{"formula": "Mg-Sc-Ni compound Mg₃ScNi₄", "sg": "P4/mmm, No. 123", "xc": "r2SCAN+rVV10", "density of electronic states g(E) within roughly 0.2 eV on either side of the Fermi level [states/eV per atom]": 0.578}
{"formula": "CaNi₃Sb₂ (calcium nickel antimonide)", "sg": "C2/m, No. 12", "case": "(100) facet, t_film = 21.3 Å", "xc": "HSE06", "density of electronic states g(E) within roughly 0.2 eV on either side of the Fermi level [states/eV per atom]": 0.456}
{"formula": "La2PdGa10", "sg": "I4/mmm", "case": "(101) surface, 4.3 Å film", "xc": "PBEsol", "density of electronic states g(E) within roughly 0.2 eV on either side of the Fermi level [states/eV per atom]": 0.450}
{"formula": "Ba-Sr-Ca compound Ba₄Sr₃Ca₂", "sg": "C2/m, No. 12", "case": "(010) facet, t_film = 10.0 Å", "xc": "r2SCAN+SOC", "density of electronic states g(E) within roughly 0.2 eV on either side of the Fermi level [states/eV per atom]": 1.481}
{"formula": "Sc-Au-Zn-Al compound ScAuZnAl", "sg": "F4̄3m, No. 216", "case": "(110) facet, t_film = 11.4 Å", "xc": "PBEsol", "density of electronic states g(E) within roughly 0.2 eV on either side of the Fermi level [states/eV per atom]": 0.422}
{"formula": "Pd-Cu-Ga compound Pd₅CuGa₆", "sg": "Cmmm, No. 65", "case": "(010) facet, t_film = 6.5 Å", "xc": "r2SCAN", "remark": "doubtful", "density of electronic states g(E) within roughly 0.2 eV on either side of the Fermi level [states/eV per atom]": 0.406}
{"formula": "Co-Ag compound CoAg", "sg": "P3̄m1, No. 164", "case": "(101̄0) facet, t_film = 7.0 Å", "xc": "r2SCAN+rVV10", "density of electronic states g(E) within roughly 0.2 eV on either side of the Fermi level [states/eV per atom]": 0.609, "spin polarization ratio near the Fermi energy [%]": -56.13, "maximum site-projected spin moment [Bohr magnetons]": 2.129}
{"formula": "Nb4VGa3", "sg": "I4/mcm", "case": "(100) surface, 10.1 Å film", "xc": "HSE06", "density of electronic states g(E) within roughly 0.2 eV on either side of the Fermi level [states/eV per atom]": 0.586}